With HSE, we obtain for SrCaZr3O8 in Cm a mean distance from the Ca site to its 3 nearest neighbours of 2.385 Å.